Compound  Symmetry  System  Method  Remark  Result  measured
Fe3Co  P4/mmm  -  PBEsol  -  density of states within about 0.4 eV of the Fermi energy 0.667 states/eV per atom; spin polarisation of the electronic states near the Fermi level -5.83 %; highest spin moment of any atom 2.632 Bohr magnetons  -
WMoAl10  P312  In substituting for Al (site 4 of 5), 1 in 40  r2SCAN  -  density of states within about 0.4 eV of the Fermi energy 0.184 states/eV per atom  -
Fe2P (diiron phosphide)  P-62m  neutral point defect V_P (site 2 of 2), 27-atom cell  r2SCAN+rVV10  -  density of states within about 0.4 eV of the Fermi energy 0.656 states/eV per atom; spin polarisation of the electronic states near the Fermi level -49.98 %; total spin moment per cell 33.18 Bohr magnetons; highest spin moment of any atom 2.559 Bohr magnetons  -
TaMoS3Se  P3m1  -  rev-vdW-DF2  -  density of states within about 0.4 eV of the Fermi energy 0.387 states/eV per atom  -
La6AlAs  P4/mmm  -  PBE  -  density of states within about 0.4 eV of the Fermi energy 1.206 states/eV per atom  -
ZrAlB4  Pmmm  point defect C_B (site 1 of 2), 1 in 16  LDA  -  density of states within about 0.4 eV of the Fermi energy 0.192 states/eV per atom  -
NiAs-type nickel bismuthide  -  point defect Sb_Bi, 12.5% Sb  rev-vdW-DF2  -  density of states within about 0.4 eV of the Fermi energy 0.623 states/eV per atom  -
Ti4Si3Ge  Fmmm  neutral Si vacancy (next to 4 Si and 8 Ti), 32-atom cell  AM05  -  density of states within about 0.4 eV of the Fermi energy 0.732 states/eV per atom  -
Ti2S3Se  P3m1  neutral S vacancy (site 3 of 3), 24-atom cell  r2SCAN+D3(BJ)  doubtful  density of states within about 0.4 eV of the Fermi energy 0.423 states/eV per atom  -
ZnAl  R-3m  -  LDA  doubtful: the k-mesh, or the interpolation on it, may be too coarse  density of states within about 0.4 eV of the Fermi energy 0.303 states/eV per atom  -
In2NAs  R3m  -  PBEsol  -  density of states within about 0.4 eV of the Fermi energy 0.189 states/eV per atom  -
MnFeNi2Pt4  I4/mmm  -  PBE  -  density of states within about 0.4 eV of the Fermi energy 0.831 states/eV per atom; spin polarisation of the electronic states near the Fermi level -13.67 %; highest spin moment of any atom 3.450 Bohr magnetons  -
cubic tantalum(IV) carbide  -  neutral point defect V_C, 32-atom cell  PBEsol  -  density of states within about 0.4 eV of the Fermi energy 0.322 states/eV per atom  -
CdO  Fm-3m  Sb substituting for Cd, 1 in 16  PBE  -  density of states within about 0.4 eV of the Fermi energy 0.057 states/eV per atom  -
Si3C  P3m1  P substituting for C, 11.1% P  PBE  -  density of states within about 0.4 eV of the Fermi energy 0.202 states/eV per atom  -
Ti2CN  R-3m  neutral C-on-N antisite, 28-atom cell  revPBE  -  density of states within about 0.4 eV of the Fermi energy 0.295 states/eV per atom  -
NiAs-type MnSb  P63/mmc  -  PBE  -  density of states within about 0.4 eV of the Fermi energy 0.668 states/eV per atom; spin polarisation of the electronic states near the Fermi level -16.31 %; highest spin moment of any atom 3.234 Bohr magnetons  ordered moment 3.3 μB (NiAs type, powder, for Mn, 293 K, magnetic form factor extrapolated to zero scattering vector, neutron diffraction)
Ta2Ti2PN3  I4/mmm  -  PBE+rVV10L  -  density of states within about 0.4 eV of the Fermi energy 0.511 states/eV per atom  -
NbWAl6  P4/mmm  neutral Al vacancy (next to 8 Al and 4 W), 32-atom cell  PBEsol  doubtful  density of states within about 0.4 eV of the Fermi energy 0.162 states/eV per atom  -
HfZr2TiN4  P4/mmm  neutral point defect Hf_Ti, 32-atom cell  PBE  -  density of states within about 0.4 eV of the Fermi energy 0.353 states/eV per atom  -
A15-type V3Ge  -  -  PBEsol  -  density of states within about 0.4 eV of the Fermi energy 1.275 states/eV per atom  -
CsFeSe2  Immm  neutral Cs vacancy, 32-atom cell  LDA  -  density of states within about 0.4 eV of the Fermi energy 0.673 states/eV per atom; total spin moment per cell 21.28 Bohr magnetons; highest spin moment of any atom 2.272 Bohr magnetons  -
WAl5  P6322  -  r2SCAN+rVV10  -  density of states within about 0.4 eV of the Fermi energy 0.174 states/eV per atom  -
NbMoN2  P-6m2  neutral point defect V_Nb, 36-atom cell  PBE  -  density of states within about 0.4 eV of the Fermi energy 0.436 states/eV per atom  -
CoFe  P-3m1  Ni substituting for Co, under +1.5% of biaxial strain in the (0001) plane, 12.5% Ni  PBEsol  not the ground state; doubtful: the cells may be in different spin or electronic states, so their differences needn't come from the stated change  density of states within about 0.4 eV of the Fermi energy 1.366 states/eV per atom; spin polarisation of the electronic states near the Fermi level 4.00 %; total spin moment per cell 10.66 Bohr magnetons; highest spin moment of any atom 1.410 Bohr magnetons  -
TaMo2C3  P-6m2  S substituting for C (site 4 of 4), 4.17% S  optB88-vdW  -  density of states within about 0.4 eV of the Fermi energy 0.368 states/eV per atom  -
SrFeNO2  P4/mmm  -  PBE  -  density of states within about 0.4 eV of the Fermi energy 0.495 states/eV per atom; spin polarisation of the electronic states near the Fermi level -14.74 %; highest spin moment of any atom 2.030 Bohr magnetons  -
FePtPdNi  Pmmm  -  PBEsol  -  density of states within about 0.4 eV of the Fermi energy 0.950 states/eV per atom; spin polarisation of the electronic states near the Fermi level -49.87 %; shear modulus (VRH average) 95.31 GPa; polycrystalline Young's modulus (Hill) 250.3 GPa; highest spin moment of any atom 3.120 Bohr magnetons; Hill-averaged Poisson ratio 0.313  -
MoAlGe  P3212  -  PBE  -  density of states within about 0.4 eV of the Fermi energy 0.485 states/eV per atom  -
NbW3S3Se4Te  Cm  -  rev-vdW-DF2  -  density of states within about 0.4 eV of the Fermi energy 0.370 states/eV per atom; ΔH_mix relative to W4S3Se4Te (Cm) and Nb4S3Se4Te (Cm) 0.332 meV per atom  -
HfZr3C3N  R3m  neutral point defect Hf_Zr (site 1 of 3), 32-atom cell  PBEsol  -  density of states within about 0.4 eV of the Fermi energy 0.182 states/eV per atom  -
CoAl2  P-3m1  neutral point defect V_Co, 27-atom cell  PBEsol  -  density of states within about 0.4 eV of the Fermi energy 0.652 states/eV per atom; spin polarisation of the electronic states near the Fermi level -15.54 %; total spin moment per cell 3.558 Bohr magnetons; highest spin moment of any atom 0.507 Bohr magnetons  -